Simulation summary

HSEsol run on Mg2Cd4Se3S2Te (Cm) (remark: doubtful: it includes the strain energy of another functional's geometry) finished: energy of mixing from Mg2Cd4Se5Te and Mg2Cd4S5Te in the Cm structure = -1.557 meV/atom